crystal & space group & functional & maximum spin magnetic moment on a single atom [μ_B] \\
\hline
Lu$_2$CoSn$_4$ & Cmcm & PBE & 0.710 \\